DFT results

| Formula | Space group | Theory | ε2^inter(0.5 eV) | ε2^inter(0.75 eV) | ε2^inter(1 eV) | ε2^inter(1.25 eV) | ε2^inter(1.5 eV) | ε2^inter(2 eV) |
|---|---|---|---|---|---|---|---|---|
| tetragonal MgZr4Rh | P4/mmm, tetragonal | r²SCAN | 55 | 50 | 45 | 36 | 27 | 26 |